{"formula": "half-Heusler LiAlSi(100) on a cubic CaSe(100) substrate", "xc": "r2SCAN+rVV10 with HSE06 band edges", "valence band offset (LiAlSi relative to CaSe) [eV]": 2.22, "conduction band offset (LiAlSi relative to CaSe) [eV]": -0.166}
{"formula": "P63mc Ru7B3(10-10) on P-3m1 AgScSe2(10-12)", "xc": "r2SCAN+rVV10", "minimum atom–atom distance between film and substrate [angstrom]": 2.21, "interfacial dipole shift [eV]": 0.0651}
{"formula": "Li on a ZnSe(110) substrate", "xc": "r2SCAN", "interfacial energy per unit area (γ_int) [J m-2]": -4.62}
{"formula": "pyrite-type PtAs2(110) on a cubic BeS(110) substrate", "xc": "r2SCAN+rVV10 with HSE06 band edges", "valence band offset (PtAs2 relative to BeS) [eV]": 1.73}
{"formula": "Pm-3m NdCd(110) on P-3m1 HfSe2(0001)", "xc": "r2SCAN+rVV10", "remark": "this method failed a lab check: work of separation", "interface separation energy [J m-2]": 1.32}
{"formula": "rhombohedral GeTe(11-20) with a hexagonal Cr2AlC(0001) overlayer", "xc": "r2SCAN+rVV10", "remark": "this method failed a lab check: work of separation", "interface separation energy [J m-2]": 2.90}
{"formula": "B3 BeTe(110) with an α-Ta(110) overlayer", "xc": "r2SCAN+rVV10", "remark": "this method failed a lab check: work of separation", "interface separation energy [J m-2]": 2.01}
{"formula": "tetragonal BaTiO3(110) with a cubic SiGe(110) overlayer", "xc": "r2SCAN+rVV10", "interface separation energy [J m-2]": 1.76, "minimum atom–atom distance between film and substrate [angstrom]": 1.69, "interfacial dipole shift [eV]": 1.53}
{"formula": "tetragonal ZrSiS(001) with a B2 TbZn(100) overlayer, coincidence cell 2", "xc": "r2SCAN+rVV10", "interface separation energy [J m-2]": 1.96, "minimum atom–atom distance between film and substrate [angstrom]": 2.63, "contact potential difference Φ(TbZn) − Φ(ZrSiS) [eV]": -1.72}
{"formula": "α-SeO2(100) with a face-centered cubic Pt(111) overlayer", "xc": "r2SCAN+rVV10", "minimum atom–atom distance between film and substrate [angstrom]": 2.10, "interfacial dipole shift [eV]": 0.586}
{"formula": "AuGa2 on a Ga2AsP(110) substrate", "xc": "r2SCAN", "interfacial energy per unit area (γ_int) [J m-2]": 0.783}
{"formula": "cubic MgS(100) with a hexagonal NbN(10-10) overlayer", "xc": "r2SCAN+rVV10", "remark": "this method failed a lab check: work of separation", "interface separation energy [J m-2]": 0.389}
{"formula": "junction between Al0.625Ga0.375As0.875P0.125 and Sn0.0625Ge0.9375 (substrate: Ge(110))", "xc": "HSE06+SOC", "remark": "this method failed a lab check: barrier for electrons", "conduction band offset (Sn0.0625Ge0.9375 relative to Al0.625Ga0.375As0.875P0.125) [eV]": -0.276}
{"formula": "amorphous Al1O1.09N0.27 on 4H-SiC", "xc": "r2SCAN with hybrid band edges", "remark": "a learned potential made the glass", "valence band offset (barrier for holes from 4H-SiC into Al1O1.09N0.27) [eV]": 2.19}
{"formula": "Os(0001)/baddeleyite-structured ZrO2(−111) stack", "xc": "r2SCAN+rVV10 with HSE06 band edges", "Schottky barrier to the conduction band [eV]": 2.05}
{"formula": "cubic BaF2(111) on a cubic Cs2PtCl6(111) substrate", "xc": "r2SCAN+rVV10 with HSE06 band edges", "valence band offset (BaF2 relative to Cs2PtCl6) [eV]": -1.51, "conduction band offset (BaF2 relative to Cs2PtCl6) [eV]": 4.17}